adsorbed NiCl₂ + adsorbed Al → adsorbed AlCl + adsorbed NiCl on Al-terminated NiAl(100) by harmonic transition-state theory on r2SCAN+rVV10//rev-vdW-DF2 (remark: the same calculation in rev-vdW-DF2 missed its lab check on barriers; the saddle is only one stage's, and another may be higher; DFT didn't follow the whole path) => log10 of the forward rate constant in s⁻¹ at 200 °C, per site at unit coverages 5.0, log10 of the forward rate constant in s⁻¹ at 300 °C, per site at unit coverages 6.4, log10 of the forward rate constant in s⁻¹ at 400 °C, per site at unit coverages 7.4, log10 of the reverse rate constant in s⁻¹ at 300 °C, per site at unit coverages 8.3
Si₂Cl₆* → 2 SiCl₃* over Si-terminated tetragonal MoSi₂(112) bearing 4.8 I atoms/nm², A = 1.24 nm² by harmonic transition-state theory on optB88-vdW//rev-vdW-DF2 (remark: the same calculation in rev-vdW-DF2 missed its lab check on clean surfaces' barriers; the barrier may be too high, as the path starts above the reactants' lowest state; the surface itself rearranges; the layer rearranges into a higher form than its reference, and a lower one may exist; may be too fast, as any rise to the separated fragments isn't counted) => log10 of the forward rate constant in s⁻¹ at 200 °C -17.2, log10 of the forward rate constant in s⁻¹ at 300 °C -12.2, log10 of the forward rate constant in s⁻¹ at 400 °C -8.6, log10 of the reactive sticking coefficient at 300 °C, neglecting site blocking by the layer -24.6
reaction Ir(EtCp)(chd)* → Ir(chd)* + (EtCp)* on Ir(211) precovered with 7.7 O per nm², 1.82 nm² cell, chd: 1,3-cyclohexadiene by harmonic transition-state theory on RPBE//rev-vdW-DF2 (remark: an adsorbate's ring lies on the surface, and has nearly left its metal; the barrier may be too high, as the path starts above the reactants' lowest state; may be too fast, as any rise to the separated fragments isn't counted; the reactant is unbound in this method, so this means little) => log10 of the forward rate constant in s⁻¹ at 200 °C 11.5, log10 of the forward rate constant in s⁻¹ at 300 °C 11.9, log10 of the forward rate constant in s⁻¹ at 400 °C 12.2
elementary step HCOOH* → HCOO* + H* on O-covered Ru(0001) with 5.9 preadsorbed O atoms per nm², A = 1.02 nm² by harmonic transition-state theory on r2SCAN+rVV10//rev-vdW-DF2 (remark: the same calculation in rev-vdW-DF2 missed its lab check on clean surfaces' barriers) => log10 of the forward rate constant in s⁻¹ at 200 °C 8.5, log10 of the forward rate constant in s⁻¹ at 300 °C 9.4, log10 of the forward rate constant in s⁻¹ at 400 °C 10.0, log10 of the reverse rate constant in s⁻¹ at 300 °C, per site at unit coverages 4.8